When neutral Zn_Te (site 4 of 5) in ordered Cd0.4Zn0.6Te in R3m, #160 (40-site supercell, all Δμ = 0 relative to the elemental phases) is calculated with DFT (PBEsol) (remark: doubtful), the ΔE_f is 3.1 eV.
When a neutral Mo vacancy (next to 4 Mo and 4 Nb) in Nb2Mo3 in R-3m (35-atom cell) is calculated with optPBE-vdW, the near-Fermi-level density of states (DOS, window half-width ≈ 0.4 eV) is 0.708 states/eV per atom.
We ran DFT (PBEsol) on ilmenite-type SnZnO3(10-11) (d_slab = 4.4 Å) and found that its specific surface energy is 1.6 J/m2.
When hafnium titanium nitride (Hf2Ti2N) in Cmmm, #65 is calculated with N12-SX, the near-Fermi-level density of states (DOS, window half-width ≈ 0.4 eV) is 0.417 states/eV per atom.
We ran rev-vdW-DF2 on Al substituting for Zn (3-fold site) in Ca3RhZn3 in P-1 (1 in 12) (remark: doubtful: it includes the strain energy of another functional's geometry) and found that its energy of substitution is -0.5 eV.
We ran PET-MAD-S 1.6 (machine-learned potential) on a (10-10) slab of Ta-Zn compound TaZn3 in P63/mmc, #194 (d_slab = 11.9 Å) and found that its specific surface energy is 1.9 J/m2.
When a neutral H interstitial in Sc3Zn2Ga in P4/mmm (24-atom cell) is calculated with r2SCAN+D3(BJ)+SOC, the near-Fermi-level density of states (DOS, window half-width ≈ 0.4 eV) is 0.588 states/eV per atom.
When the Ti-V-Pd compound Ti2VPd in Ama2, #40 is calculated with DFT (PBEsol), the near-Fermi-level density of states (DOS, window half-width ≈ 0.4 eV) is 1.061 states/eV per atom.
We ran optPBE-vdW on neutral V_Pt (site 3 of 4) in Mg-Pt-Sn compound Mg2Pt9Sn in P4/mmm, #123 (24-atom simulation cell) and found that its near-Fermi-level density of states (DOS, window half-width ≈ 0.4 eV) is 0.739 states/eV per atom.
When Sc2CoAs in Amm2 is calculated with AM05, the near-Fermi-level density of states (DOS, window half-width ≈ 0.4 eV) is 0.771 states/eV per atom.
We ran HSE06 hybrid DFT on a (100) slab of Ti-Pd-Ag compound Ti2Pd2Ag in P4/mbm, #127 (d_slab = 11.1 Å) and found that its near-Fermi-level density of states (DOS, window half-width ≈ 0.2 eV) is 0.678 states/eV per atom.
When a (0001) slab of Ru-Co compound Ru2Co in P-3m1, #164 (d_slab = 6.3 Å) is calculated with r2SCAN meta-GGA, the magnetic moment per atom is 0.6 μ_B/atom.